First-principles data

* OH-terminated 4H-SiC(0001) (one OH per surface Si atom), reaction O-H* + MoCl5 → O-MoCl4* + HCl, 0.98 nm² supercell, gas pressure 10 Pa: transition-state theory on HSE06-D3(BJ)//r²SCAN+rVV10 (remark: r2SCAN+rVV10 missed its lab check on sticking probabilities; a higher saddle may lie on the way; on the hexagonally stacked one of this polytype's two terraces) log10 of the net rate per site in s⁻¹ at 150 °C, ignoring competing reactions -2.9, log10 of the net rate per site in s⁻¹ at 250 °C, ignoring competing reactions -2.8, log10 of the net rate per site in s⁻¹ at 350 °C, ignoring competing reactions -2.7, log10 of the net rate per site in s⁻¹ at 450 °C, ignoring competing reactions -2.6